Al(CH₂CHCH₂)(CH₃)₂* → Al(CH₂CHCH₂)(CH₃)* + CH₃* on Al/Ni-terminated NiAl(110) was studied in rev-vdW-DF2, where its Al-C distance in the transition state (breaking bond) equals 2.89 Å, its magnitude of the transition state's imaginary frequency (rigid slab) equals 70 cm-1, its net Bader charge on the adsorbate in the transition state equals -0.14 e and its zero-point correction to the forward barrier equals -0.03 eV.

Within rev-vdW-DF2, the reaction AlH2(MeCp)* → AlH2* + (MeCp)* on Al/Sc-terminated Al3Sc(111) (remark: DFT didn't follow the whole path) is found to have a Al-C distance in the transition state (breaking bond) of 2.59 Å, a magnitude of the transition state's imaginary frequency (rigid slab) of 93 cm-1, a net Bader charge on the adsorbate in the transition state of -0.98 e and a zero-point correction to the forward barrier of -0.06 eV.